compound; space group; system; functional; remark; ²⁷Al Fermi contact coupling A_iso [MHz]; axial part b of the aluminum-27 hyperfine interaction (A∥ = A_iso + 2b) [MHz]
wurtzite AlN; P63mc; Y on Al's site next to a vacancy of Al, charge 0, spin 3/2, about Cs symmetry, nucleus: Al with 4 N at 1.82 to 1.89 Å, 3.19 Å from the atom with the most spin, mean of 2 alike; DD-PBE0 on HSE06 geometries; the isotropic part lacks core polarization; -8.88; 0.38
alpha-Al2O3; R-3c; Y on Al's site next to Zn on Al's site, charge 0, spin 1/2, about C1 symmetry, nucleus: Al with 6 O at 1.85 to 1.96 Å, 1.92 Å from the atom with the most spin; HSE; the isotropic part lacks core polarization; -16.6; 1.34